Calculated properties

tetragonal BaAg₂BiS₄ [No. 121]
functional: r²SCAN+rVV10
DOS at EF: 0.24 per eV per atom